- H loss step SiH2N(C(CH3)(NCH3))(CH3)* → SiHN(C(CH3)(NCH3))(CH3)* + H* on the Si-terminated RhSi(011) slab (MnP prototype, cell axes b < a < c): rev-vdW-DF2 r(Si···H) of the scissile bond in the transition structure 3.51 Å, TS imaginary mode frequency with a frozen slab (absolute value) 480 1/cm, net Bader charge of the adsorbate at the transition state -0.34 e, ΔZPE‡ (forward) -0.04 eV
- H atom transfer from adsorbed SiH2Br to the Si-terminated TaSi2(10-12) surface, leaving SiHBr*: rev-vdW-DF2 (remark: further bonds break past the saddle) r(Si···H) of the scissile bond in the transition structure 2.04 Å, TS imaginary mode frequency with a frozen slab (absolute value) 397 1/cm, net Bader charge of the adsorbate at the transition state -0.76 e
- formation of SiH2OC(CH3)(CHC(CH3)(O))* and H* from SiH3OC(CH3)(CHC(CH3)(O))* on the PtSi(011) surface terminated by Si atoms (axes chosen so that b < a < c): rev-vdW-DF2 r(Si···H) of the scissile bond in the transition structure 1.78 Å, TS imaginary mode frequency with a frozen slab (absolute value) 167 1/cm, net Bader charge of the adsorbate at the transition state -1.56 e, ΔZPE‡ (forward) -0.03 eV
- H-transfer step from adsorbed SiH2 to the W(110) surface, SiH2* → SiH* + H*: rev-vdW-DF2 r(Si···H) of the scissile bond in the transition structure 1.99 Å, TS imaginary mode frequency with a frozen slab (absolute value) 493 1/cm, net Bader charge of the adsorbate at the transition state -0.47 e, ΔZPE‡ (forward) -0.05 eV